Simulation summary

Crystal  System  Functional  Remark  Energy of the heaped or upright form less the flat-lying form [eV]
6-atom W cluster on the bare α-MoO<sub>3</sub>(010) surface  adsorption only, no surface reaction  PBEsol  the same calculation in r2SCAN+rVV10 missed its lab check; an atom lies within the surface; rests on an intact structure that is metastable against reacting with the surface; the flat form may be barely stable, or a saddle; the flat form isn't level  -1.05
Ag6 cluster adsorbed on monolayer WSe<sub>2</sub>  adsorption only, no surface reaction  PBEsol  the same calculation in r2SCAN+rVV10 missed its lab check; the flat form isn't level  -0.25
3-atom Re cluster on the bare α-Al<sub>2</sub>O<sub>3</sub>(0001) surface  adsorption only, no surface reaction  PBEsol  the same calculation in r2SCAN+rVV10 missed its lab check  0.14
Rh6 cluster adsorbed on clean RuO<sub>2</sub>(110)  adsorption only, no surface reaction  RPBE  the same calculation in r2SCAN+rVV10 missed its lab check; the slab's magnetism may be an artefact  -0.41